DFT results

Compound & Symmetry & Functional & Result \\
\hline
CaHF & Pmmn, orthorhombic & r2SCAN meta-GGA & theoretical density 2.477 g/cm3; nearest-neighbor distance averaged over all atoms 2.354 Å; a-axis lattice constant 3.850 Å; b 3.850 Å; lattice constant c 5.435 Å; avg. NN distance at the Ca site (6 neighbors) 2.354 Å \\
C6H7NS3 & P21/m & HSE06+D3 & theoretical density 1.489 g/cm3; nearest-neighbor distance averaged over all atoms 1.255 Å; a-axis lattice constant 6.451 Å; b 6.987 Å; lattice constant c 9.378 Å; ∠(a, c) of the conventional cell 92.90 deg \\